Computed values

bilayer of GaSe-type In2SSe (Se-In-In-S from the bottom) on InSe in AbbA CbbC stacking, atomic planes listed from the bottom, A/B/C for anions, layers strained to share one in-plane unit cell
functional: LDA
remark: not checked against measurements
energy relative to AbbA BaaB stacking: -4.10 meV per unit cell
interlayer separation measured between the facing planes of atoms: 2.833 Å
potential step ΔV (upper minus lower vacuum): -200.7 mV
interlayer shear mode (SM) frequency for rigid layers: 15.4 cm-1
interlayer breathing mode frequency in the rigid-layer approximation: 23.6 cm-1